Simulation summary

- Bi$_4$Ti$_3$O$_{12}$ (space group I-43d, cubic), carriers: electrons: HSE06 least vertical distance from the electrons' band to the next, near its edge, in HSE06, up to 5 eV 0.03 eV
- Al$_3$BC (space group P6$_3$/mmc, hexagonal): HSE06 least vertical distance from the electrons' band to the next, near its edge, in HSE06, up to 5 eV 0.30 eV
- NaLiCa$_4$Sb$_2$O$_2$ (space group I4/mmm, tetragonal), carriers: both: HSE06 least vertical distance from the electrons' band to the next, near its edge, in HSE06, up to 5 eV 1.29 eV, hole mass in HSE06, in the lightest direction 0.08 mₑ, hole mass in HSE06, in the heaviest direction 0.57 mₑ, assured density-of-states mass of the holes in HSE06 0.28 mₑ, complexity factor of the holes in HSE06 1.7, assured complexity factor of the holes in HSE06 1.7
- Cu$_2$ZnGaSi$_2$P$_3$S$_3$ (space group P3$_1$, trigonal), carriers: electrons: HSE06 least vertical distance from the electrons' band to the next, near its edge, in HSE06, up to 5 eV 0.01 eV